[the study of adsorption in BEEF-vdW (on RPBE's structures)] (10-11) AlZnTmGe2 surface in P3m1, #156, slab: large: BEEF-vdW error estimate for E_ads(H) = 0.22 eV, BEEF-vdW ensemble spread in ΔE_ads(CO) = 0.14 eV, BEEF-vdW ensemble uncertainty in the adsorption energy difference between H and CO = 0.16 eV
[the study of adsorption in BEEF-vdW (on RPBE's structures)] (110) SnAuCa2 surface in P4/mmm, #123: BEEF-vdW error estimate for E_ads(H) = 0.16 eV, BEEF-vdW ensemble spread in ΔE_ads(CO) = 0.19 eV, BEEF-vdW ensemble uncertainty in the adsorption energy difference between H and CO = 0.11 eV
[the study of adsorption in BEEF-vdW (on RPBE's structures)] Heusler Co2TiSn in Fm-3m, (110) surface: BEEF-vdW error estimate for E_ads(H) = 0.06 eV, BEEF-vdW error estimate for E_ads(N) = 0.26 eV, BEEF-vdW ensemble uncertainty in the adsorption energy difference between H and N = 0.25 eV
[the study of adsorption in BEEF-vdW (on RPBE's structures)] (130) GaZr3C surface in Cmcm, #63, slab: large: BEEF-vdW error estimate for E_ads(H) = 0.08 eV
[the study of adsorption in BEEF-vdW (on RPBE's structures)] CeSi2 in I41/amd, (112) surface: BEEF-vdW error estimate for E_ads(H) = 0.06 eV, BEEF-vdW ensemble spread in ΔE_ads(CO) = 0.15 eV, BEEF-vdW ensemble uncertainty in the adsorption energy difference between H and CO = 0.10 eV
[the study of adsorption in BEEF-vdW (on RPBE's structures)] Co4Ga3Ge in P4/mmm, (110) surface: BEEF-vdW error estimate for E_ads(H) = 0.07 eV, BEEF-vdW ensemble spread in ΔE_ads(CO) = 0.13 eV, BEEF-vdW ensemble uncertainty in the adsorption energy difference between H and CO = 0.08 eV
[the study of adsorption in BEEF-vdW (on RPBE's structures)] (100) Zr2N surface in I4_1/amd, #141, slab: large: BEEF-vdW error estimate for E_ads(H) = 0.15 eV
[the study of adsorption in BEEF-vdW (on RPBE's structures)] Zr2TaSi2 in P4/mbm, (211) surface: BEEF-vdW error estimate for E_ads(H) = 0.06 eV
[the study of adsorption in BEEF-vdW (on RPBE's structures)] (010) BeZr3O surface in Cmcm, #63: BEEF-vdW error estimate for E_ads(H) = 0.08 eV
[the study of adsorption in BEEF-vdW (on RPBE's structures)] (001) Ag2Te2S surface in C2/m, #12: BEEF-vdW error estimate for E_ads(H) = 0.09 eV, BEEF-vdW error estimate for E_ads(S) = 0.14 eV, BEEF-vdW ensemble uncertainty in the adsorption energy difference between H and S = 0.12 eV
[the study of adsorption in BEEF-vdW (on RPBE's structures)] (0001) AlPt6La2 surface in P-3m1, #164: BEEF-vdW error estimate for E_ads(H) = 0.15 eV
[the study of adsorption in BEEF-vdW (on RPBE's structures)] (10-10) Ba3NaO surface in P6_3/mmc, #194, slab: large: BEEF-vdW error estimate for E_ads(H) = 0.28 eV